Calculated properties

| compound | space group | system | theory | remark | result |
|---|---|---|---|---|---|
| monoclinic Ti4PdS8 | C2/m | neutral S vacancy (site 2 of 3), periodic cell with 26 atoms | HISS | - | density of states within about 0.4 eV of the Fermi level 0.305 states/eV per atom |
| TaSiC2 | P-4m2 | neutral C-on-Si antisite, 32-atom cell, from the pure elements | r²SCAN+SOC | - | formation energy 4.8 eV |
| monoclinic Be2HgZnTe2Se2 | Cm | - | PBEsol | - | volume 24 Å³ per atom |
| rhombohedral ScIr2Ga4 | R-3m | Zn atom occupying a Ga lattice site (10-fold site), 1 of 16 replaced | rev-vdW-DF2 | doubtful: it includes the strain energy of another functional's geometry | substitution energy 0.4 eV |